With PET-OMat-S (machine-learned potential), we obtain for CsKTe (space group P4/nmm) an elastic constant C44 of 4.90 GPa, a Poisson's ratio (Hill average) of 0.301, a longitudinal speed of sound in a polycrystal of 2.339 km/s, a transverse speed of sound in a polycrystal of 1.247 km/s and an elastic Debye temperature of 113.4 K. Calculations on a tetragonal MgTi2Mo(110) slab (space group P4/mmm) (film thickness 4.5 Å) with r2SCAN+rVV10 yield a density of states within about 0.2 eV of the Fermi level of 1.052 states/eV per atom. Calculations on an orthorhombic Sc2S2Se(100) slab (space group Immm) (film thickness 3.7 Å) with r2SCAN yield an electron affinity of 4.2 eV. Calculations on W substituting for Re in LiBa2ReN4 (space group P21/m) (12.5% W) with HSE06 yield a calculated widest gap near the Fermi level of 1.560 eV, a calculated gap between filled and empty levels of 1.306 eV, a net spin moment of the cell of 1 μB and a largest spin moment on one atom of 0.551 μB. With MACE-MPA-0 (machine-learned potential), we obtain for a tetragonal Pd5Ni(101) slab (space group P4/mmm) (film thickness 5.3 Å) a surface energy of 1.7 J/m2. Calculations on a Ba(La) center in tetragonal MgLaRhGe2 (space group I-4m2) (1 in every 5 substituted) with optB88-vdW yield a density of states within about 0.4 eV of the Fermi level of 0.588 states/eV per atom. Calculations on monoclinic Fe4Co4Si3Ge (space group Pm) with PET-OMat-S (machine-learned potential) yield a bulk modulus of 175 GPa. Calculations on tetragonal Al2S3 (aluminium sulphide) (space group I41md) with PBEsol yield a volume of 24 Å³/atom. Calculations on the (100) surface of Rb2HOBr (space group P21/m) (13.1 Å film) with HSE06 yield a distance between the film's outermost nuclei of 10.77 Å and a shortest distance between two atoms of 0.961 Å. With r2SCAN, we obtain for a monoclinic EuGa(001) slab (space group C2/m) (film thickness 5.2 Å) a density of states within about 0.2 eV of the Fermi level of 1.258 states/eV per atom, a spin polarisation near the Fermi level of 29.98 % and a largest spin moment on one atom of 6.609 μB. With r2SCAN, we obtain for a S(O) center (next to 2 Ir) in tetragonal Ca2Ir2O7 (space group I41/amd) (1 in every 28 substituted) a density of states within about 0.4 eV of the Fermi level of 0.648 states/eV per atom. With rVV10, we obtain for In2PbF4 (space group I4/mmm) a mean electron mass of 0.33 m_e. With r2SCAN+rVV10, we obtain for the (010) surface of Cu7Zn2Ga2 (space group Imm2) (16.2 Å film) a density of states within about 0.2 eV of the Fermi level of 0.278 states/eV per atom. With r2SCAN+D3(BJ), we obtain for a two-dimensional (2D) nanosheet of monoclinic V2CdBr6 (space group C2/m) (2 monolayers) (remark: not the ground state) a largest spin moment on one atom of 2.709 μB. Calculations on Hf4ZrSSe9 (space group P3m1) with r2SCAN+D3(BJ)-ATM yield a calculated widest gap near the Fermi level of 0.720 eV and a calculated gap between filled and empty levels of 0.720 eV. With HSE06, we obtain for a monoclinic Sr5Ga2(001) slab (space group C2/c) (film thickness 8.1 Å) a density of states within about 0.2 eV of the Fermi level of 0.847 states/eV per atom. Calculations on a (110)-oriented surface of monoclinic LuNbO4 (lutetium orthoniobate) (space group C2/m) (film thickness 11.3 Å) with HSE12 yield a calculated smallest direct gap of 5.962 eV. Calculations on monoclinic Al2B2PSb2As (space group Cm) with TM yield a calculated band gap of 0.0 eV. Calculations on Bi substituting for Pb in Ti6Pb2O (space group P-3m1) (1 in 6) with r2SCAN+SOC yield a substitution energy of 0.2 eV. With r2SCAN, we obtain for the (10-10) surface of Hf2Si (space group P-62m) (12.5 Å film) a calculated band gap of 0.0 eV. In the lab, SnTe (Fm-3m) shows a band gap of 0.18 eV (NaCl type, at L). With r2SCAN+rVV10, we obtain for rock-salt SnTe (space group Fm-3m) (remark: doubtful: the gap is so narrow that the bands may be crossed or inverted) a calculated band gap of 0.0 eV. With r2SCAN, we obtain for monoclinic TaWReS6 (space group Cm) a hole mass (harmonic mean over directions) of 0.750 m_e. Calculations on a neutral V(Ta) center (site 4 of 4) in monoclinic Ta4WTe10 (space group Cm) (simulation box of 45 atoms) with rev-vdW-DF2 yield a density of states within about 0.4 eV of the Fermi level of 0.620 states/eV per atom. Calculations on monoclinic PbAt2 (space group C2/m) with Hartree-Fock yield a calculated widest gap near the Fermi level of 7.436 eV and a calculated gap between filled and empty levels of 7.436 eV.